DFT results

LAK on r2SCAN geometries predicts that germanium-doped c-BN (F-43m) (Ge on 6.25% of N sites, 5.3×10²¹ Ge atoms per cm³) (neutral dopants in a periodic supercell, lattice constants fixed at the undoped r2SCAN values, -43m site symmetry, without SOC) (remark: not checked against measurements; another form is close in energy, and other methods may prefer it; its carriers are neither clearly free nor bound; the valence band edge is ill-defined) has a calculated ⟨E⟩ − Ev of the majority-spin impurity band in the bandgap of 1.51 eV, a calculated lower edge of the majority-spin in-gap impurity band relative to the VBM of 1.09 eV, a calculated upper limit of the majority-spin band of impurity gap states above the valence-band maximum (VBM) of 2.08 eV, a fractional occupancy f of the majority-spin impurity band within the gap of 100 %, a Ge character of the majority-spin in-gap impurity band of 35 % and a contribution of the atoms neighboring Ge to the majority-spin in-gap impurity band of 28 %.